Computed values

| compound | space group | theory | result |
|---|---|---|---|
| Li4NiRuO6 | C2 | r2SCAN+U | density of states effective mass for electrons 13 mₑ; effective density of states for electrons at T = 300 K 1.2e+21 cm⁻³; energy of the next same-spin conduction band above the lowest conduction band 0.45 eV; hole effective mass m_h* 6.3 mₑ; density of states effective mass of holes 8.8 mₑ; effective density of states in the valence band at 300 K 6.5e+20 cm⁻³ |
| InHf2Te4 | P2/m | r2SCAN+rVV10 | 46 component of the elastic stiffness tensor in Voigt notation 10.1 GPa |